At the HSE06 hybrid DFT level, In on Ti's site in cubic SrTiO3 (Pm-3m) shows a distance from the In atom to its nearest neighbour, O (charge +1) of 2.05 Å and a displacement of the In atom from the lattice site (charge +1) of 0.04 Å.